Simulation summary

| compound | symmetry | system | functional | remark | result |
|---|---|---|---|---|---|
| RuO2(110)/monolayer phosphorene contact | - | - | r2SCAN+rVV10 with HSE06 band edges | the sheet didn't stay whole; this method failed a lab check: a barrier's change between two contacts, against spectra | n-type Schottky barrier 0.341 eV; p-type Schottky barrier 1.18 eV |
| Fm-3m Ag(100) on P42/mnm ZnSb2O6(100) | - | - | r2SCAN+rVV10 | this method failed a lab check: work of separation | interfacial work of separation 1.19 J m-2 |
| Al2Ta3C | P4_132 | (111) facet | r2SCAN meta-GGA | - | surface energy γ 2.61 J m-2 |
| MgPd(100) contact on hexagonal CdS(11-20) | - | - | r2SCAN+rVV10 with HSE06 band edges | this method failed a lab check: a barrier's change between two metals on one substrate | n-type Schottky barrier 0.356 eV; p-type Schottky barrier 1.84 eV |
| Ba2PCl(10-14)/Ca3AsN(100) heterointerface | - | - | r2SCAN+rVV10 with HSE06 band edges | - | E_v(film) - E_v(substrate) -0.925 eV; E_c(film) - E_c(substrate) -0.741 eV |
| SrTiO3(110) on Ag2GeO3(001) | - | - | r2SCAN+rVV10 | - | interfacial work of separation 1.34 J m-2; shortest nearest-neighbor distance across the interface 2.03 Å; interface dipole Δ 0.242 eV |
| ScPt3(100) on RbCl(100) | - | - | r2SCAN+rVV10 | - | shortest nearest-neighbor distance across the interface 2.69 Å; interface dipole Δ 2.03 eV |
| AlGaN2(010) [wurtzite (10-10)]/SrIn2O4(001) heterointerface | - | - | r2SCAN+rVV10 with HSE06 band edges | - | E_v(film) - E_v(substrate) 0.976 eV; E_c(film) - E_c(substrate) 1.88 eV |